crystal; case; theory; remark; result
a-ZrSiO₄; reaction Si-O + H2O → Si-OH + H-O of one molecule with one Si-O bond, at a representative 1.67 Å Si–O bond, with the attacked Si coordinated by 4 O, and the leaving O by 1 Si and 2 Zr at 126° and 129° to that bond; transition-state theory on r2SCAN+rVV10; "not checked against measurements; a learned potential made the glass; other bonds change too; the search is unsure in glasses with a metal; the attacked bond doesn't fully break; no tunnelling or back reaction"; "log10 of the rate per bond in s⁻¹ (in equilibrium with the gas at 1 bar, 400 °C) -3.7; log10 of the rate per bond in s⁻¹ (in equilibrium with the gas at 1 bar, 900 °C) 0.1"
a-HfSiO₄; reaction Hf-O + H2O → Hf-OH + H-O of one molecule with one Hf-O bond, reaction at Hf in 6-fold O coordination, cleaving a representative 1.98 Å bond to O that links 1 Si and 1 Hf at an angle of 134°; transition-state theory on r2SCAN+rVV10; "not checked against measurements; a learned potential made the glass; other bonds change too; the search is unsure in glasses with a metal; the attacked bond doesn't fully break; no tunnelling or back reaction"; "log10 of the rate per bond in s⁻¹ (in equilibrium with the gas at 1 bar, 400 °C) 0.3; log10 of the rate per bond in s⁻¹ (in equilibrium with the gas at 1 bar, 900 °C) 3.0"
hydrogenated amorphous silicon (a-Si:H) containing 10% hydrogen (H₁₂Si₁₀₈ supercell); reaction Si-H + H2 → Si-H + H2 of one molecule with one Si-H bond, attack on Si at one representative 1.5 Å bond, its nearest-neighbour distances being 1.50 Å to H and 2.33, 2.35 and 2.48 Å to Si, with the outgoing H attached to 1 Si; transition-state theory on r2SCAN+rVV10; "not checked against measurements; a learned potential made the glass; other bonds change too; some cells of the glass have a lower form; no tunnelling or back reaction"; "log10 of the rate per bond in s⁻¹ (in equilibrium with the gas at 1 bar, 400 °C) -10.9; log10 of the rate per bond in s⁻¹ (in equilibrium with the gas at 1 bar, 900 °C) -3.2"
a-Na₂Si₂O₅; reaction Si-O + H2O → Si-OH + H-O of one molecule with one Si-O bond, one site chosen for a low-lying TS, bond length 1.57 Å, attacked Si neighbors: 4 O, leaving O neighbors: 1 Si + 3 Na, angles to the bond: 92°, 100°, 147°; transition-state theory on r2SCAN+rVV10; "not checked against measurements; a learned potential made the glass; other bonds change too; the search is unsure in glasses with a metal; the attacked bond doesn't fully break; no tunnelling or back reaction"; "log10 of the rate per bond in s⁻¹ (in equilibrium with the gas at 1 bar, 400 °C) 5.2; log10 of the rate per bond in s⁻¹ (in equilibrium with the gas at 1 bar, 900 °C) 5.1"
a-SiO₂; reaction Si-O + NH3 → Si-NH2 + H-O of one molecule with one Si-O bond, breaking one 1.63 Å bond, chosen for its low saddle-point energy, between an attacked Si with 4 O ligands and a leaving O linking 2 Si at an angle of 143°; transition-state theory on r2SCAN+rVV10; "not checked against measurements; a learned potential made the glass; other bonds change too; no tunnelling or back reaction"; "log10 of the rate per bond in s⁻¹ (in equilibrium with the gas at 1 bar, 400 °C) 1.6; log10 of the rate per bond in s⁻¹ (in equilibrium with the gas at 1 bar, 900 °C) 3.1"
amorphous InGaZnO4; reaction In-O + H2O → In-OH + H-O of one molecule with one In-O bond, at one 2.19 Å bond picked as typical, with the attacked In bonded to 6 O, and the leaving O to 4 In at angles of 108°, 112° and 139° to the bond; transition-state theory on r2SCAN+rVV10; "not checked against measurements; a learned potential made the glass; other bonds change too; may be several orders of magnitude too high; the search is unsure in glasses with a metal; the attacked bond doesn't fully break; no tunnelling or back reaction"; log10 of the rate per bond in s⁻¹ (in equilibrium with the gas at 1 bar, 25 °C) -13.7
a-Nb₂O₅; reaction Nb-O + H2O → Nb-OH + H-O of one molecule with one Nb-O bond, one 1.86 Å bond screened for low saddle-point and product energies, nearest neighbours 5 O for the attacked Nb and 2 Nb for the leaving O, whose bond angle is 110°; transition-state theory on r2SCAN+rVV10; "not checked against measurements; a learned potential made the glass; other bonds change too; the search is unsure in glasses with a metal; the attacked bond doesn't fully break; counted from a lower form of the glass; no tunnelling or back reaction"; "log10 of the rate per bond in s⁻¹ (in equilibrium with the gas at 1 bar, 400 °C) 7.6; log10 of the rate per bond in s⁻¹ (in equilibrium with the gas at 1 bar, 900 °C) 6.5"
a-Al₃O₃N; reaction Al-O + H2O → Al-OH + H-O of one molecule with one Al-O bond, cleavage of one 1.74 Å bond selected for a low-lying TS, attacked Al coordinated to 3 O and 1 N, departing O to 3 Al at 117° and 126° relative to the cleaved bond; transition-state theory on r2SCAN+rVV10; "not checked against measurements; a learned potential made the glass; other bonds change too; the search is unsure in glasses with a metal; the attacked bond doesn't fully break; no tunnelling or back reaction"; "log10 of the rate per bond in s⁻¹ (in equilibrium with the gas at 1 bar, 400 °C) 2.5; log10 of the rate per bond in s⁻¹ (in equilibrium with the gas at 1 bar, 900 °C) 3.4"
a-Hf₂Si₂O₅N₂; reaction Hf-N + H2O → Hf-OH + H-N of one molecule with one Hf-N bond, at one 2.08 Å bond picked for a low transition state and for a low product, with the attacked Hf bonded to 3 N and 2 O, and the leaving N to 1 Si and 2 Hf at angles of 97° and 117° to the bond; transition-state theory on r2SCAN+rVV10; "not checked against measurements; a learned potential made the glass; other bonds change too; may be several orders of magnitude too high; the search is unsure in glasses with a metal; the attacked bond doesn't fully break; no tunnelling or back reaction"; log10 of the rate per bond in s⁻¹ (in equilibrium with the gas at 1 bar, 25 °C) 12.2
borophosphosilicate glass with a 3:2:14 molar ratio of boron to phosphorus to silicon (model composition Si₂₈B₆P₄O₇₅); reaction P=O + H2O → P(OH)-OH of one molecule with one P=O bond, at one 1.46 Å bond picked for a low product, with the attacked P bonded to 4 O, and the double bond's O to 1 P; transition-state theory on r2SCAN+rVV10; "not checked against measurements; the glass is a bond-switching model; other bonds change too; may be several orders of magnitude too high; no tunnelling or back reaction"; log10 of the rate per bond in s⁻¹ (in equilibrium with the gas at 1 bar, 25 °C) -26.4
amorphous SiBCN with 8 at.% H (Si₂₈B₂₄N₅₄C₈H₁₀ model); reaction Si-C + H2 → Si-H + H-C of one molecule with one Si-C bond, for a single 1.82 Å bond selected for its low transition-state energy, attacked Si coordinated by 3 N and 1 C, leaving C by 1 B and 2 Si at 106° and 133° to that bond; transition-state theory on r2SCAN+rVV10; "not checked against measurements; the glass is a bond-switching model; other bonds change too; this glass's gap and easiest reactions may be those of defects; the attacked bond doesn't fully break; counted from a lower form of the glass; no tunnelling or back reaction"; "log10 of the rate per bond in s⁻¹ (in equilibrium with the gas at 1 bar, 400 °C) -3.5; log10 of the rate per bond in s⁻¹ (in equilibrium with the gas at 1 bar, 900 °C) 0.8"
fluorosilicate glass (SiOF) with 7% F (modelled as Si36F8O68); reaction Si-O + NH3 → Si-NH2 + H-O of one molecule with one Si-O bond, at one 1.62 Å bond picked as typical, with the attacked Si bonded to 4 O, and the leaving O to 2 Si at an angle of 142° to the bond; transition-state theory on r2SCAN+rVV10; "not checked against measurements; the glass is a bond-switching model; other bonds change too; no tunnelling or back reaction"; "log10 of the rate per bond in s⁻¹ (in equilibrium with the gas at 1 bar, 400 °C) -6.7; log10 of the rate per bond in s⁻¹ (in equilibrium with the gas at 1 bar, 900 °C) -1.7"